Compound, Symmetry, Case, Functional, Remark, Result
rhombohedral Ag₂PbMo₂O₈, No. 166, -, GGA-PBEsol, -, hole mass (harmonic mean over directions) 0.768 m_e
monoclinic C₁₀H₉BrClNO₂, No. 4, at 8 GPa, LDA, doubtful, hole mass (harmonic mean over directions) 2.872 m_e
scheelite-type CaMoO₄, -, +6.75% shear strain between [110] and [001], GGA-PBEsol, doubtful, hole mass (harmonic mean over directions) 2.116 m_e
rhombohedral ZnHfO₃, No. 161, -, PBEsol+U, doubtful, hole mass (harmonic mean over directions) 1.791 m_e
tetragonal SrPO₃, No. 139, -, GGA-PBEsol, doubtful, hole mass (harmonic mean over directions) 0.724 m_e
tetragonal CuBSeS, No. 81, -, GGA-PBEsol, -, hole mass (harmonic mean over directions) 0.537 m_e
rhombohedral Cu₃TaS₃Te, No. 160, -, SCAN, -, hole mass (harmonic mean over directions) 0.642 m_e
rhombohedral C₃H₁₂AlN, No. 160, at 3 GPa, HSE06+D3, doubtful, hole mass (harmonic mean over directions) 2.723 m_e
hexagonal SnO₂, No. 180, -, GGA-PBEsol, doubtful, hole mass (harmonic mean over directions) 6.705 m_e
Li2BaSiO4, I-42m, -, r²SCAN, doubtful, hole mass (harmonic mean over directions) 1.247 m_e
monoclinic BaGe₃Te₄, No. 6, "+1.5% biaxial strain in the (100) plane, other dimensions held", GGA-PBEsol, doubtful: it relaxed to a cell whose proportions differ from the given one's by over 8%, "hole mass (harmonic mean over directions) 0.170 m_e; energy relative to the unstrained cell 3.367 meV/atom; mean in-plane stress, positive in tension 1.178 GPa"
ZrSnSe2S2, P-4, at 3 GPa, GGA-PBEsol, doubtful, hole mass (harmonic mean over directions) 0.779 m_e